Calculated properties

formula; space group; system; theory; remark; result
ordered InP0.25As0.75; P2221; point defect Si_As (site 3 of 3), 1 in every 12 substituted; DFT (PBEsol); doubtful; "total spin magnetic moment of the cell 0.184 μ_B; max. atomic spin moment ms 0.042 μ_B"
KHgC2N2I; Cmcm; point defect I_Hg⁰, cell size N_atoms = 28; DFT (r2SCAN); doubtful; "total spin magnetic moment of the cell 0.111 μ_B; max. atomic spin moment ms 0.020 μ_B"
Co2NiCu3Al6; P1; Mg substituting for Cu (site 2 of 3), 1 in 9; DFT (PBEsol); doubtful; total spin magnetic moment of the cell 0.521 μ_B
ZnTe (zinc telluride); -; point defect Nb_Zn, 1 in every 16 substituted; SCAN+rVV10; -; "total spin magnetic moment of the cell 2.999 μ_B; max. atomic spin moment ms 1.871 μ_B"